At the B3LYP-D4/C-PCM level, OH⁻ attack on a Si(OSiH$_{3}$)(OH)$_{2}$-OSiH$_{3}$ cluster representing SiO$_{2}$ with Si–O bond rupture in aqueous medium (1 further explicit water, etchant at 1 mol/L, associative path) (remark: this method missed its lab check; with so few waters the barrier may be far off) shows a Gibbs free energy rise ΔG (25 °C, between the two barrier-defining points of ωB97M-V) of 66.9 kJ/mol. According to B3LYP-D4/C-PCM, the aqueous cleavage of the Ti-O bond of Ti(OH)3-OTi(OH)3 (a cluster model of TiO2) by water (1 further explicit water, in pure water, hydrolysis) (remark: this method missed its lab check; the metal has fewer neighbors than in many solids, so may react far more easily than its film; the metal may hold too few waters; ωB97M-V's barriers on metals are below measured ones; forms with a further bridge, which can be much lower, were left out) has a Gibbs free energy rise ΔG (25 °C, between the two barrier-defining points of ωB97M-V) of 51.4 kJ/mol. At the B3LYP-D4/C-PCM level, the aqueous cleavage of the Si-O bond of Si(OH)3-OB(OH)3⁻ (a cluster model of borosilicate glass) by two HF (3 further explicit waters, etchant at 1 mol/L, its parts already together, associative path) (remark: this method missed its lab check) shows a Gibbs free energy rise ΔG (25 °C, between the two barrier-defining points of ωB97M-V) of 77.7 kJ/mol. According to B3LYP-D4/C-PCM, the aqueous-phase attack of the H$_{2}$F$_{3}$⁻ ion that cleaves the Si–N bond of Si(NH$_{2}$)(OH)$_{2}$-NH$_{2}$ (a cluster representing silicon nitride) (3 further explicit waters, etchant at 1 mol/L, associative path) (remark: this method missed its lab check; ωB97M-V's Si-N barriers are far below those from measured etch rates) has a Gibbs free energy rise ΔG (25 °C, between the two barrier-defining points of ωB97M-V) of 39.4 kJ/mol. At the B3LYP-D4/C-PCM level, the reaction in which aqueous H$_{2}$O$_{2}$ oxidizes the silicon–silicon bond of the SiF$_{3}$-Si(SiH$_{3}$)$_{2}$GeH$_{3}$ cluster model for SiGe (3 further explicit waters, etchant at 1 mol/L, multistep oxidation) (remark: this method missed its lab check) shows a Gibbs free energy rise ΔG (25 °C, between the two barrier-defining points of ωB97M-V) of 47.5 kJ/mol. According to B3LYP-D4/C-PCM, the aqueous cleavage of the Ti-O bond of Ti(OH)3-OSi(OH)3 (a cluster model of a silicate of Ti) by HF with H3O⁺ (3 further explicit waters, etchant at 1 mol/L, its parts already together, a path on which the metal first binds the new group) (remark: this method missed its lab check; the metal has fewer neighbors than in many solids, so may react far more easily than its film; the metal may hold too few waters; ωB97M-V's barriers on metals are below measured ones; forms with a further bridge, which can be much lower, were left out) has a Gibbs free energy rise ΔG (25 °C, between the two barrier-defining points of ωB97M-V) of 27.8 kJ/mol. According to B3LYP-D4/C-PCM, hydrolysis of SiF$_{3}$–OSiF$_{3}$ (a cluster mimicking SiO$_{2}$) at the Si–O bond promoted by H$_{3}$PO$_{4}$(aq) (3 further explicit waters, etchant at 1 mol/L, associative path) (remark: this method missed its lab check) has a Gibbs free energy rise ΔG (25 °C, between the two barrier-defining points of ωB97M-V) of 18.5 kJ/mol. According to B3LYP-D4/C-PCM, the NH$_{3}$-promoted aqueous hydrolysis of the Si-Si bond of Si(SiH$_{3}$)$_{2}$F-SiH$_{3}$ (Si cluster model) (3 further explicit waters, etchant at 1 mol/L, associative path) (remark: this method missed its lab check) has a Gibbs free energy rise ΔG (25 °C, between the two barrier-defining points of ωB97M-V) of 64.4 kJ/mol.